PET-OMAD-S (machine-learned potential) run on zircon-type scandium phosphate finished: Hill-averaged shear modulus G_H = 83.71 GPa, E_Hill = 213.4 GPa, stiffness matrix element C11 = 274.5 GPa, stiffness matrix element C12 = 39.87 GPa, stiffness matrix element C13 = 114.0 GPa, stiffness matrix element C33 = 392.1 GPa
PBE+D3(BJ) run on calcium chloride (CaCl2) [Fm-3m, #225] finished: Hill-averaged shear modulus G_H = 14.60 GPa, E_Hill = 39.32 GPa, stiffness matrix element C11 = 94.68 GPa, stiffness matrix element C12 = 16.82 GPa, stiffness matrix element C44 = 6.49 GPa
PBEsol run on defect chalcopyrite cadmium thioaluminate [I-4, #82] finished: Hill-averaged shear modulus G_H = 22.26 GPa, E_Hill = 56.52 GPa, stiffness matrix element C11 = 59.81 GPa, stiffness matrix element C12 = 27.20 GPa, stiffness matrix element C13 = 34.40 GPa, stiffness matrix element C33 = 56.68 GPa
PET-OMAD-S (machine-learned potential) run on In4SbP3 [P-43m, #215] finished: Hill-averaged shear modulus G_H = 27.63 GPa, E_Hill = 71.31 GPa, highest Γ-point phonon frequency of the simulation cell = 296.6 cm^-1, ΔE_mix vs. F-43m InP and F-43m InSb = 36.98 meV/atom, isotropic Poisson ratio (VRH) = 0.290, empirical Vickers hardness estimate = 4.173 GPa